{"formula": "Nb3AlC2", "sg": "P63/mmc", "case": "dilute Zn solute", "xc": "r2SCAN meta-GGA", "ΔH_sol(Zn on Al site) [eV]": 0.11, "solution energy of Zn on the Al site at saturation [eV]": 0.38, "Zn_Al defect relaxation volume ΔV_rel [Å3]": 0.5}